First-principles data

[DFT-PBEsol] ZrRuCo5Ge6 (zirconium ruthenium cobalt germanide) (space group Cmm2): V/N = 13.1 Å^3/atom
[PBE+D3(BJ)] Mo1 Re1 S3 Se1 (space group P3m1): cell length a = 3.136 Å, c-axis length = 12.32 Å, theoretical density = 7.236 g/cc, mean nearest-neighbour distance = 2.417 Å
[DFT-r2SCAN] Ge1 O4 Ti1 (space group Cmmm): V/N = 9.9 Å^3/atom
[DFT-r2SCAN] ordered Zr0.5Ti0.5S2 (space group P2_1/m) (remark: doubtful: it includes the strain energy of another functional's geometry): enthalpy of formation = -1.54 eV/atom